DFT results

Zr2S3Se (space group Pmn21), sheet, 2 layers; HSE06+D3; calculated electronic band gap 1.5 eV
PtZrSe2Te2 (space group No. 8), atomically thin sheet, 2 layers; rev-vdW-DF2 (remark: doubtful); vacuum work function 5.0 eV
Ca6RhPt (space group Amm2), neutral Ca interstitial, 24-atom cell; DFT (PBEsol); DOS within ~0.4 eV of EF 0.636 states/eV per atom
BaIrGa6 (space group P4/mmm), neutral Ga vacancy (next to 5 Ga), 32-atom cell; vdW-DF-C09; DOS within ~0.4 eV of EF 0.442 states/eV per atom
Pt2CoRh (space group No. 166), (11-20) surface, 8.1 Å film; DFT (PBEsol); specific surface energy 2.5 J m⁻²
Mg4AsSe2I (space group No. 82); SCAN0; calculated electronic band gap 3.6 eV
Cs2Sr2AsSb (space group P4mm), neutral Cs vacancy (9-fold site), 24-atom cell; r2SCAN+rVV10 (remark: doubtful: the moment doesn't fit the electron count, so bands are partly filled on this k-mesh); total magnetic moment per cell 0.785 μ_B; maximum site-projected spin moment 0.088 μ_B
Zn2CdTe3 (space group No. 156), neutral missing Zn atom (VZn) (site 4 of 4), 36-atom cell; DFT (r2SCAN) (remark: doubtful: the moment doesn't fit the electron count, so bands are partly filled on this k-mesh); total magnetic moment per cell 0.936 μ_B; maximum site-projected spin moment 0.102 μ_B
rock-salt ZrC, Sb incorporated on the Zr sublattice (SbZr), 1 in 16; r2SCAN+rVV10; DOS within ~0.4 eV of EF 0.173 states/eV per atom
Al3Au2Ba (space group No. 12), (1 1 0) surface, 12.5 Å film; DFT (r2SCAN); vacuum work function 3.3 eV
LiSbO3 (space group No. 167), (11-20) surface, 7.8 Å film; PET-OMAD-S (machine-learned potential); specific surface energy 1.5 J m⁻²
Co2CeGe2 (space group No. 139), (1 0 0) surface, 8.0 Å film; PBEsol+SOC; vacuum work function 4.1 eV
MnSrSb2 (space group No. 129), (1 0 1) surface, 12.2 Å film; DFT (PBEsol) (remark: not the ground state); DOS within ~0.2 eV of EF 0.577 states/eV per atom; spin polarisation in the vicinity of the Fermi level 11.29 %; maximum site-projected spin moment 2.910 μ_B
CoAg3C6N6 (space group P-31m), neutral N-on-C antisite, 32-atom cell, from the pure elements; DFT (PBEsol); defect formation energy 0.5 eV
AgW (space group No. 67), (1 1 0) surface, 10.3 Å film; r2SCAN+D3(BJ)-ATM; calculated electronic band gap 0.0 eV
VAlO3 (space group P21/m), (001) surface, 14.0 Å film; PBEsol+DMFT (remark: not the ground state); largest long-lived d-shell local moment in the paramagnetic state 1.951 μ_B; maximum instantaneous local moment of a d shell 2.137 μ_B
In4P2AsSb (space group No. 115); HISS; calculated maximum gap around the Fermi energy 0.811 eV; calculated energy separation between the highest filled and lowest empty states 0.811 eV
Nb4Ta3C3N4 (space group No. 156); DFT (PBEsol); DOS within ~0.4 eV of EF 0.450 states/eV per atom
FeB4O7 (space group No. 63), Al incorporated on the Fe sublattice (AlFe), 1 in 4; r2SCAN+rVV10 (remark: doubtful: the run may have ended in a false, metastable or unconverged electronic or spin state); substitutional energy -1.6 eV
Ir2LaGeSi (space group No. 107), (1 0 0) surface, 16.5 Å film; vdW-DF3-opt2; vacuum work function 4.3 eV
Ag2Au2Sr (space group No. 139), Cu incorporated on the Ag sublattice (CuAg), 1 in 10; BEEF-vdW; DOS within ~0.4 eV of EF 0.344 states/eV per atom
CuZn2WO6 (space group P1), neutral O vacancy (site 1 of 6), 30-atom cell, from the pure elements; DFT (r2SCAN); defect formation energy 3.9 eV
Al2Ga3InN6 (space group No. 25); MACE-MPA-0 (machine-learned potential); K0 162 GPa
delafossite AlCuO2 (space group No. 166), (11-20) surface, 10.0 Å film; DFT (PBEsol); CBM depth below vacuum 3.0 eV